Simulation summary

V_O near the a-ZrO₂/a-Al₂O₃ interface, 0.1 Å into the amorphous Al2O3 from interface 1, total charge 0, reaction: the O vacancy + H2 → 2 H on its cations
functional: r2SCAN+rVV10
remark: one path at one site in one model; the H2 is bound to the site; not checked against measurements
energy of the final state relative to the neutral site alone and H2 in the gas: -0.76 eV